Computed values

Within binary-encounter-Bethe (BEB) theory on G0W0 levels//ωB97X-D3(BJ), gaseous SnMe3(SiMe3) (name: trimethyl(trimethylsilyl)tin) (remark: not checked against measurements) is found to have a total electron-impact ionization cross section at 10 eV of 0.345 Å², a total electron-impact ionization cross section at 12 eV of 1.66 Å², a total electron-impact ionization cross section at 15 eV of 4.71 Å², a total electron-impact ionization cross section at 20 eV of 11.6 Å², a total electron-impact ionization cross section at 30 eV of 20.8 Å² and a total electron-impact ionization cross section at 50 eV of 27.2 Å².
gaseous WHEt5 (name: pentaethylhydridotungsten) was studied in binary-encounter-Bethe (BEB) theory on G0W0 levels//ωB97X-D3(BJ) (remark: not checked against measurements), where its total electron-impact ionization cross section at 10 eV equals 0.647 Å², its total electron-impact ionization cross section at 12 eV equals 2.37 Å², its total electron-impact ionization cross section at 15 eV equals 7.04 Å², its total electron-impact ionization cross section at 20 eV equals 16.3 Å², its total electron-impact ionization cross section at 30 eV equals 28.9 Å² and its total electron-impact ionization cross section at 50 eV equals 38.1 Å².
gaseous Ru(OH)3 (name: trihydroxoruthenium) was studied in binary-encounter-Bethe (BEB) theory on Hartree-Fock orbitals with an ωB97M-V threshold (remark: not checked against measurements), where its total electron-impact ionization cross section at 10 eV equals 0.0998 Å², its total electron-impact ionization cross section at 12 eV equals 0.316 Å² and its total electron-impact ionization cross section at 15 eV equals 1.01 Å².
gaseous CrO2(NEtMe)2 (name: bis(ethylmethylamido)dioxochromium) was studied in binary-encounter-Bethe (BEB) theory on G0W0 levels//ωB97X-D3(BJ) (remark: not checked against measurements), where its total electron-impact ionization cross section at 10 eV equals 0.352 Å², its total electron-impact ionization cross section at 12 eV equals 1.05 Å², its total electron-impact ionization cross section at 15 eV equals 3.60 Å², its total electron-impact ionization cross section at 20 eV equals 9.70 Å², its total electron-impact ionization cross section at 30 eV equals 18.9 Å² and its total electron-impact ionization cross section at 50 eV equals 26.9 Å².
Within binary-encounter-Bethe (BEB) theory on G0W0 levels//ωB97X-D3(BJ), gaseous ScCp2(SH) (name: bis(cyclopentadienyl)(sulfanyl)scandium) (remark: not checked against measurements) is found to have a total electron-impact ionization cross section at 10 eV of 1.12 Å², a total electron-impact ionization cross section at 12 eV of 3.34 Å², a total electron-impact ionization cross section at 15 eV of 7.29 Å², a total electron-impact ionization cross section at 20 eV of 14.2 Å², a total electron-impact ionization cross section at 30 eV of 24.0 Å² and a total electron-impact ionization cross section at 50 eV of 31.3 Å².
gaseous SiMe(vinyl) (name: methyl(vinyl)silicon) was studied in binary-encounter-Bethe (BEB) theory on G0W0 levels//ωB97X-D3(BJ) (remark: not checked against measurements), where its total electron-impact ionization cross section at 10 eV equals 0.469 Å², its total electron-impact ionization cross section at 12 eV equals 1.29 Å², its total electron-impact ionization cross section at 15 eV equals 2.81 Å², its total electron-impact ionization cross section at 20 eV equals 5.73 Å², its total electron-impact ionization cross section at 30 eV equals 9.59 Å² and its total electron-impact ionization cross section at 50 eV equals 12.2 Å².
gaseous PH2(OSiMe3) (name: (trimethylsiloxy)phosphine) was studied in binary-encounter-Bethe (BEB) theory on G0W0 levels//ωB97X-D3(BJ) (remark: not checked against measurements), where its total electron-impact ionization cross section at 10 eV equals 0.0643 Å², its total electron-impact ionization cross section at 12 eV equals 0.633 Å², its total electron-impact ionization cross section at 15 eV equals 2.38 Å², its total electron-impact ionization cross section at 20 eV equals 6.79 Å², its total electron-impact ionization cross section at 30 eV equals 13.0 Å² and its total electron-impact ionization cross section at 50 eV equals 17.7 Å².
gaseous Pd(OH)(hfac) (name: (hexafluoroacetylacetonato)(hydroxo)palladium) was studied in binary-encounter-Bethe (BEB) theory on Hartree-Fock orbitals with an ωB97M-V threshold (remark: not checked against measurements), where its total electron-impact ionization cross section at 10 eV equals 0.0432 Å², its total electron-impact ionization cross section at 12 eV equals 0.336 Å², its total electron-impact ionization cross section at 15 eV equals 1.10 Å², its total electron-impact ionization cross section at 20 eV equals 3.42 Å², its total electron-impact ionization cross section at 30 eV equals 9.46 Å² and its total electron-impact ionization cross section at 50 eV equals 16.6 Å².
Within binary-encounter-Bethe (BEB) theory on Hartree-Fock orbitals with an ωB97M-V threshold, gaseous V(SMe)4 (name: tetrakis(methanethiolato)vanadium) (remark: not checked against measurements; its ionization threshold is unsure) is found to have a total electron-impact ionization cross section at 10 eV of 0.289 Å², a total electron-impact ionization cross section at 12 eV of 1.99 Å², a total electron-impact ionization cross section at 15 eV of 5.57 Å², a total electron-impact ionization cross section at 20 eV of 12.2 Å², a total electron-impact ionization cross section at 30 eV of 21.2 Å² and a total electron-impact ionization cross section at 50 eV of 28.2 Å².
Within binary-encounter-Bethe (BEB) theory on G0W0 levels//ωB97X-D3(BJ), gaseous SiH(NMe2)3 (name: tris(dimethylamino)silane (3DMAS)) (remark: not checked against measurements) is found to have a total electron-impact ionization cross section at 10 eV of 0.737 Å², a total electron-impact ionization cross section at 12 eV of 1.71 Å², a total electron-impact ionization cross section at 15 eV of 4.41 Å², a total electron-impact ionization cross section at 20 eV of 11.0 Å², a total electron-impact ionization cross section at 30 eV of 20.5 Å² and a total electron-impact ionization cross section at 50 eV of 28.2 Å².
Within binary-encounter-Bethe (BEB) theory on G0W0 levels//ωB97X-D3(BJ), gaseous Si(OH)(OEt) (name: ethoxo(hydroxo)silicon) (remark: not checked against measurements) is found to have a total electron-impact ionization cross section at 10 eV of 0.0951 Å², a total electron-impact ionization cross section at 12 eV of 0.520 Å², a total electron-impact ionization cross section at 15 eV of 1.70 Å², a total electron-impact ionization cross section at 20 eV of 4.39 Å², a total electron-impact ionization cross section at 30 eV of 8.40 Å² and a total electron-impact ionization cross section at 50 eV of 11.8 Å².
Within binary-encounter-Bethe (BEB) theory on G0W0 levels//ωB97X-D3(BJ), gaseous Pt(PF3)4 (name: tetrakis(trifluorophosphine)platinum) (remark: not checked against measurements) is found to have a total electron-impact ionization cross section at 10 eV of 0.124 Å², a total electron-impact ionization cross section at 12 eV of 0.794 Å², a total electron-impact ionization cross section at 15 eV of 2.08 Å², a total electron-impact ionization cross section at 20 eV of 5.83 Å², a total electron-impact ionization cross section at 30 eV of 14.8 Å² and a total electron-impact ionization cross section at 50 eV of 24.1 Å².
gaseous SbCl3(SMe2) (name: trichloro(dimethyl sulfide)antimony) was studied in binary-encounter-Bethe (BEB) theory on G0W0 levels//ωB97X-D3(BJ) (remark: not checked against measurements), where its total electron-impact ionization cross section at 10 eV equals 0.163 Å², its total electron-impact ionization cross section at 12 eV equals 1.11 Å², its total electron-impact ionization cross section at 15 eV equals 4.55 Å², its total electron-impact ionization cross section at 20 eV equals 10.8 Å², its total electron-impact ionization cross section at 30 eV equals 19.0 Å² and its total electron-impact ionization cross section at 50 eV equals 24.8 Å².
gaseous PtCl2(cod) (name: dichloro(1,5-cyclooctadiene)platinum) was studied in binary-encounter-Bethe (BEB) theory on G0W0 levels//ωB97X-D3(BJ) (remark: not checked against measurements), where its total electron-impact ionization cross section at 10 eV equals 0.348 Å², its total electron-impact ionization cross section at 12 eV equals 2.15 Å², its total electron-impact ionization cross section at 15 eV equals 6.39 Å², its total electron-impact ionization cross section at 20 eV equals 14.0 Å², its total electron-impact ionization cross section at 30 eV equals 24.8 Å² and its total electron-impact ionization cross section at 50 eV equals 33.3 Å².
Within binary-encounter-Bethe (BEB) theory on G0W0 levels//ωB97X-D3(BJ), gaseous SnH2(OH) (name: dihydrido(hydroxo)tin) (remark: not checked against measurements) is found to have a total electron-impact ionization cross section at 10 eV of 0.188 Å², a total electron-impact ionization cross section at 12 eV of 0.504 Å², a total electron-impact ionization cross section at 15 eV of 1.48 Å², a total electron-impact ionization cross section at 20 eV of 3.13 Å², a total electron-impact ionization cross section at 30 eV of 5.25 Å² and a total electron-impact ionization cross section at 50 eV of 6.77 Å².
Within binary-encounter-Bethe (BEB) theory on G0W0 levels//ωB97X-D3(BJ), gaseous SnCl3(acac) (name: (acetylacetonato)trichlorotin) (remark: not checked against measurements) is found to have a total electron-impact ionization cross section at 10 eV of 0.00820 Å², a total electron-impact ionization cross section at 12 eV of 0.621 Å², a total electron-impact ionization cross section at 15 eV of 3.71 Å², a total electron-impact ionization cross section at 20 eV of 10.1 Å², a total electron-impact ionization cross section at 30 eV of 19.3 Å² and a total electron-impact ionization cross section at 50 eV of 26.9 Å².
gaseous RuHCl (name: chlorohydridoruthenium) was studied in binary-encounter-Bethe (BEB) theory on G0W0 levels//ωB97X-D3(BJ) (remark: not checked against measurements; a ground state's spin is unsure), where its total electron-impact ionization cross section at 10 eV equals 0.0305 Å², its total electron-impact ionization cross section at 12 eV equals 0.516 Å², its total electron-impact ionization cross section at 15 eV equals 2.08 Å², its total electron-impact ionization cross section at 20 eV equals 4.48 Å², its total electron-impact ionization cross section at 30 eV equals 7.36 Å² and its total electron-impact ionization cross section at 50 eV equals 9.42 Å².
gaseous GeMe2F (name: fluorodimethylgermanium) was studied in binary-encounter-Bethe (BEB) theory on G0W0 levels//ωB97X-D3(BJ) (remark: not checked against measurements), where its total electron-impact ionization cross section at 10 eV equals 0.187 Å², its total electron-impact ionization cross section at 12 eV equals 0.500 Å², its total electron-impact ionization cross section at 15 eV equals 1.26 Å², its total electron-impact ionization cross section at 20 eV equals 3.68 Å², its total electron-impact ionization cross section at 30 eV equals 7.18 Å² and its total electron-impact ionization cross section at 50 eV equals 10.1 Å².
gaseous Zr(OMe)4(PH3) (name: tetramethoxo(phosphine)zirconium) was studied in binary-encounter-Bethe (BEB) theory on Hartree-Fock orbitals with an ωB97M-V threshold (remark: not checked against measurements), where its total electron-impact ionization cross section at 10 eV equals 0.100 Å², its total electron-impact ionization cross section at 12 eV equals 0.602 Å², its total electron-impact ionization cross section at 15 eV equals 2.70 Å², its total electron-impact ionization cross section at 20 eV equals 7.85 Å², its total electron-impact ionization cross section at 30 eV equals 16.1 Å² and its total electron-impact ionization cross section at 50 eV equals 23.3 Å².
gaseous MgCp(SiH3) (name: (cyclopentadienyl)(silyl)magnesium) was studied in binary-encounter-Bethe (BEB) theory on Hartree-Fock orbitals with an ωB97M-V threshold (remark: not checked against measurements), where its total electron-impact ionization cross section at 10 eV equals 0.604 Å², its total electron-impact ionization cross section at 12 eV equals 1.92 Å², its total electron-impact ionization cross section at 15 eV equals 4.24 Å², its total electron-impact ionization cross section at 20 eV equals 8.30 Å², its total electron-impact ionization cross section at 30 eV equals 13.8 Å² and its total electron-impact ionization cross section at 50 eV equals 17.6 Å².
Within binary-encounter-Bethe (BEB) theory on G0W0 levels//ωB97X-D3(BJ), gaseous SiEt2 (name: diethylsilicon) (remark: not checked against measurements) is found to have a total electron-impact ionization cross section at 10 eV of 0.556 Å², a total electron-impact ionization cross section at 12 eV of 1.34 Å², a total electron-impact ionization cross section at 15 eV of 3.15 Å², a total electron-impact ionization cross section at 20 eV of 7.03 Å², a total electron-impact ionization cross section at 30 eV of 12.3 Å² and a total electron-impact ionization cross section at 50 eV of 16.0 Å².
gaseous SnF(hmds) (name: (bis(trimethylsilyl)amido)fluorotin) was studied in binary-encounter-Bethe (BEB) theory on Hartree-Fock orbitals with an ωB97M-V threshold (remark: not checked against measurements), where its total electron-impact ionization cross section at 10 eV equals 0.239 Å², its total electron-impact ionization cross section at 12 eV equals 1.02 Å², its total electron-impact ionization cross section at 15 eV equals 3.38 Å², its total electron-impact ionization cross section at 20 eV equals 10.1 Å², its total electron-impact ionization cross section at 30 eV equals 19.7 Å² and its total electron-impact ionization cross section at 50 eV equals 27.6 Å².
Within binary-encounter-Bethe (BEB) theory on Hartree-Fock orbitals with an ωB97M-V threshold, gaseous RuBr3 (name: ruthenium tribromide) (remark: not checked against measurements) is found to have a total electron-impact ionization cross section at 10 eV of 0.0462 Å², a total electron-impact ionization cross section at 12 eV of 0.423 Å² and a total electron-impact ionization cross section at 15 eV of 2.76 Å².